According to harmonic transition-state theory on r2SCAN+rVV10//rev-vdW-DF2, the reaction CH2CCCHCHC* + O* → CHCCCHCHC* + OH* on Rh(211) (remark: the same calculation in rev-vdW-DF2 missed its lab check on barriers; the slab's lower magnetic state isn't used) has a log10(kf/s⁻¹) at 200 °C, per site at unit coverages of 1.2, a log10(kf/s⁻¹) at 300 °C, per site at unit coverages of 3.3, a log10(kf/s⁻¹) at 400 °C, per site at unit coverages of 4.8 and a log10 of the reverse rate constant in s⁻¹ at 300 °C, per site at unit coverages of 0.6.
At the ωB97M-V without VV10//ωB97X-D3(BJ) level, gaseous SnCl3(OMe) (name: trichloro(methoxo)tin) shows an electric dipole moment of 1.47 D.
At the r2SCAN+rVV10 level, the reaction SiH3Cl(g) → SiH2Cl* + H* (dissociative adsorption) at the two atoms of one dimer (bare Si and bare Si) on otherwise hydrogen-terminated Si(001) 2x1 surface (in-plane supercell area 2.36 nm²) shows a new Si-Si bond length in the product of 2.33 Å and a product-state bond length of the newly formed H–Si bond of 1.49 Å.
According to PBE0-D3(BJ), the gas-phase reaction GeMe4 + H2O → GeMe3(OH) + CH4 (remark: not checked against measurements) has a ΔH_rxn at 298 K of -48.5 kJ mol⁻¹ and a ΔS of reaction at T = 298 K and p = 1 bar of 13 J/(mol K).
At the HSE06-D3(BJ)//r2SCAN+rVV10 level, the reaction MoCl5 → MoCl4* + Cl* at a full inhibitor layer of (dimethylamino)trimethylsilane (bound by SiMe3(NMe2) + H* → SiC3H9* + C2H7N; 2.7 per nm²) on a-WO3 surface (4.1 OH nm⁻²) representing the native oxide of tungsten (in-plane cell area 1.46 nm²) (remark: not checked against measurements; a surface atom is drawn up, over an unknown barrier; one patch of a glass that a learned potential made) shows a ΔE, separated reactants → adsorbed products of -0.55 eV.
According to RPBE on r2SCAN geometries, copper interstitial in amorphous WN (optimized from starting points in the largest free-volume pockets, avg. over sites) (remark: not checked against measurements; a learned potential made the glass) has a formation energy with μ_Cu = E(bulk Cu) of 1.09 eV.
At the r2SCAN+rVV10//rev-vdW-DF2 level, the (110) face of zirconium disilicide [Cmcm] (outer planes as cut: Si/Si/Si/Zr at depths of 0.0/0.4/1.1/1.6 Å, axes: 3.7 × 14.8 × 3.7 Å) (remark: not checked against measurements) shows an E_surf (at mid-range chemical potentials) of 1.93 J/m^2.
At the PBEsol level, GaN [P63mc] (wurtzite structure, in shear on (10-11) along [-12-10], other stresses relaxed) shows a shear stress (true) at 21% applied shear strain of 18.5 GPa, a shear stress (true) at 24.5% applied shear strain of 20.4 GPa, a shear stress (true) at 28% applied shear strain of 21.9 GPa, a shear stress (true) at 31.5% applied shear strain of 22.3 GPa, a shear stress (true) at 33.2% applied shear strain of 21.9 GPa and a shear stress (true) at 35% applied shear strain of 20.4 GPa.
According to r2SCAN+rVV10, a 2-atom Pt cluster on Ti(0001) (lowest form found, unreacted with the surface) (remark: this method missed its lab check; the slab's magnetism may be an artefact) has an Eb = [n E_adatom/slab − E_cluster/slab − (n − 1) E_slab]/n of 0.10 eV, a detachment energy of one atom to an isolated adatom of 0.21 eV, an excess energy per atom relative to the bulk metal of -1.19 eV and a binding energy per atom relative to free atoms (positive = bound) of 7.30 eV.
According to r2SCAN, La-doped wurtzite Al0.75Sc0.25N with La on 8.33% of cation sites (ε = -1% (biaxial), (0001) film, Al32Sc12La4N48 SQS supercell, collective wurtzite-to-wurtzite inversion via the layered-hexagonal geometry) (remark: not checked against measurements) has a ferroelectric switching barrier of 410.3 meV per formula unit, an E_reversed − E_initial (dopants fixed in place) of 21.0 meV per formula unit and a half of the polarisation reversal 2P_s along the c-axis of 116.2 μC cm⁻².
At the PBE0-D3(BJ)//ωB97X-D3(BJ) level, the MoCl⁺ + CO + 2e⁻ channel in electron ionization of gas-phase MoCl(CO) (remark: not checked against measurements) shows a thermochemical reaction threshold ΔE(0 K) of 9.71 eV.
At the RPBE//rev-vdW-DF2 level, CH2NH adsorbed on N-terminated ε-TaN(10-11) (remark: the same calculation in rev-vdW-DF2 missed its lab check on binding energies) shows an adsorption free energy in the harmonic approximation at 200 °C and 10 Pa of -1.09 eV, an adsorption free energy in the harmonic approximation at 300 °C and 10 Pa of -0.81 eV and an adsorption free energy in the harmonic approximation at 400 °C and 10 Pa of -0.54 eV.
At the LAK ΔSCF on r2SCAN geometries level, a Ga atom (neighbours O at 1.80, 1.81, 1.83 and 1.93 Å; nearest metal Ga at 2.85 Å; 1.8 Å from the defect) at an O vacancy (charge +2; the missing O was bonded to 2 Ga and 1 Zn; nearest metals Ga at 1.8 Å, Zn at 2.0 Å, Ga at 2.1 Å, Ga at 3.3 Å and Ga at 3.7 Å) in low-density amorphous InGaZnO4 (5.53 g/cm³) (remark: not checked against measurements; a learned potential made the glass; without the cell's charged background, about 0.2 eV higher per unit of positive charge) shows an EB(Ga 2p) − ⟨EB(Ga 2p, defect-free film)⟩ of 0.19 eV.
According to scalar-relativistic CCSD(T), an isolated system of one neutral phosphorus atom and one neutral vanadium atom (lowest-energy state found, separate α and β spatial orbitals) (remark: less sure, as one determinant describes the pair poorly; unlike r2SCAN's) has a difference between the numbers of majority- and minority-spin electrons at 1.1 Å of 2.
At the r2SCAN+rVV10 level, a Cl atom (bonded to Si) of intact adsorbed SiMe2Cl2 on Ru(0001), with a quarter layer of O in hcp hollows (2×2) (coverage 0.99 per nm²) (remark: at best metastable, as a reacted form is lower) shows a r(Cl-Si) of 2.06 Å and a height h above the top non-H atom of the adsorbate-free slab of 4.6 Å.
According to HSE06 on r2SCAN geometries, a Ga atom (bonded to 4 O; 2.52 Å from the defect) at an O vacancy holding one H (charge +1; as H on metal; the missing O was bonded to 2 In, 1 Ga and 1 Zn; nearest metals In at 2.1 Å, Zn at 2.2 Å, In at 2.2 Å, Ga at 2.5 Å and Zn at 3.0 Å) in amorphous multicomponent oxide with In, Ga and Zn cations in a mole ratio of 2:1:1 (remark: such values missed their lab check; a learned potential made the glass) has a gallium-71 quadrupolar coupling C_Q of 20.2 MHz.